Simulation summary

crystal & symmetry & method & volume per atom [Å^3/atom] \\
\hline
Li$_{9}$NSe$_{3}$ & Pm-3m & DFT (r2SCAN) & 14.2 \\
Pb$_{13}$Au$_{6}$Co$_{8}$Th$_{13}$ & R3 & DFT (r2SCAN) & 25.4 \\